{"formula": "Pd₄La₂Ge₃Sb", "sg": "P4̄m2", "xc": "DFT (r2SCAN)", "lanthanum 5d density of states at the Fermi energy per eV per lanthanum atom": 0.79, "lanthanum 4f density of states at the Fermi energy per eV per lanthanum atom": 0.11, "palladium 4d density of states at the Fermi energy per eV per palladium atom": 0.33, "germanium 4s density of states at the Fermi energy per eV per germanium atom": 0.076, "germanium 4p density of states at the Fermi energy per eV per germanium atom": 0.55, "antimony 5s density of states at the Fermi energy per eV per antimony atom": 0.076}
{"formula": "InIr₈La₃", "sg": "R3m", "xc": "DFT (r2SCAN)", "lanthanum 5d density of states at the Fermi energy per eV per lanthanum atom": 0.46, "lanthanum 4f density of states at the Fermi energy per eV per lanthanum atom": 0.083, "iridium 5d density of states at the Fermi energy per eV per iridium atom": 1.39, "indium 5s density of states at the Fermi energy per eV per indium atom": 0.44, "indium 5p density of states at the Fermi energy per eV per indium atom": 0.17}